DFT results

We ran r2SCAN on KVO2(OH)2 (Fdd2) and found that its bulk modulus is 26 GPa.
When Mg2Ti3O8 (#212) is calculated with HSEsol, the volume is 11 Å³ per atom.
When a (110) slab of Mg6Zn5Ga2Sb2O18F2 (#82) is calculated with r2SCAN, the surface energy is 1.5 J/m².
We ran r2SCAN on KSc3S5 (Pnma) and found that its magnetic moment is 0.0 μB per atom.
When ordered Mg0.125Cd0.875Te (#216) is calculated with a search for surface states (r²SCAN+rVV10), the computed reach of empty surface states into the gap is 0.00 eV, the computed reach of filled surface states into the gap is 0.01 eV and the computed part of the gap that surface states fill is 0.01 eV.
We ran r2SCAN on ZrAl2Ge (#139) and found that its magnetic moment is 0.0 μB per atom.
We ran r²SCAN+rVV10 on Mg3In2Cl8 (#166) and found that its volume is 27 Å³ per atom.
We ran r2SCAN on a (010) slab of Al2GeO5 (#62) and found that its surface energy is 0.8 J/m².
When CaScS2 (R-3m) is calculated with PBEsol, the magnetic moment is 0.0 μB per atom.
We ran PBEsol on a (21-32) slab of LaNi2Ir3 (#191) (treated as non-magnetic) and found that its work function is 4.3 eV.
When a neutral N vacancy in BAs3N (P1) is calculated with r2SCAN, the change of the net moment by a vacancy is 0.00 μB.
We ran r2SCAN on La5Th3Ge6 (#1) (remark: with spin-orbit coupling) and found that its energy above competing phases is 41 meV/atom.
We ran r2SCAN on SrBAsO5 (P31) and found that its bulk modulus is 92 GPa.
When CsNb4O10 (#8) is calculated with r2SCAN, the formation energy is -2.8 eV per atom.
We ran r2SCAN on BaIr4Bi12 (#204) and found that its formation energy is -0.2 eV per atom.
When a (301) slab of LiFeO2 (#62) is calculated with r2SCAN, the surface energy is 1.2 J/m².